DFT results

## BaCa2V6O15 (P1)
PBE+U results
E_form: -2.74 eV atom⁻¹

## Ca6Sb3Br2Cl (P31m)
PBE+D3(BJ) results
E_form: -1.46 eV atom⁻¹

## Al2B2N3As (P-6m2)
MACE-MPA-0 (machine-learned potential) results
remark: doubtful: it includes the strain energy of another functional's geometry
E_form: -0.07 eV atom⁻¹

## ZrFeH2 (Cmcm)
MACE-MPA-0 (machine-learned potential) results
E_form: -0.27 eV atom⁻¹

## HfGeS3Se (P3m1)
PET-MAD-S 1.6+D3(BJ) (machine-learned potential) results
E_form: -1.01 eV atom⁻¹

## HfGeCSi (P3m1)
rev-vdW-DF2 results
remark: doubtful: it includes the strain energy of another functional's geometry
E_form: -0.11 eV atom⁻¹

## cubic BaCl2 (Fm-3m)
PET-OMAD-S+D3(BJ) (machine-learned potential) results
E_form: -2.73 eV atom⁻¹
expt.: BaCl2 (Pnma): formation enthalpy -860.1 kJ/mol (298.15 K)

## Li5V2Fe5O12 (C2)
PBE+U results
E_form: -2.05 eV atom⁻¹